Computed values

Sc4Pd2Al in R-3m, neutral Pd vacancy, 28-atom cell, from the pure elements by SevenNet-l3i5 (machine-learned potential) => defect formation energy 2.56 eV
CaLaZnIn in F-43m by PET-OMAD-S (machine-learned potential) => G_Hill 20.03 GPa, isotropic Young's modulus in the Voigt–Reuss–Hill (VRH) scheme 52.44 GPa, elastic stiffness constant C11 58.93 GPa, elastic stiffness constant C12 39.24 GPa, elastic stiffness constant C44 32.11 GPa, Hill-averaged Poisson ratio 0.309
Ba₃Nb₄O₁₂ in Im-3m, v_{O} (q = 0), 38-atom cell, from the pure elements by HSE06 (remark: doubtful: it includes the strain energy of another functional's geometry) => defect formation energy 6.57 eV
BaAu₂InSn (110) in P4/nmm, 4.9 Å film by r²SCAN => E_vac − E_F 3.38 eV
Al₂WO₆ in P-31m by PBEsol => formation energy -2.70 eV/atom
Pd₃In₂As (100) in Cmc2₁, 11.6 Å film by HSE06 (remark: doubtful: the cells may differ in a second way, such as a distortion that only some of them made, so their differences needn't come from the stated change) => E_vac − E_F 4.23 eV
LaZrPd₂Sb₂ (11-20) in P-3m1, 9.1 Å film by rev-vdW-DF2 => E_vac − E_F 3.86 eV
In₂BP₃ (100) in I-4m2, 7.5 Å film by LDA (remark: doubtful: it includes the strain energy of another functional's geometry) => surface energy γ 0.70 J/m^2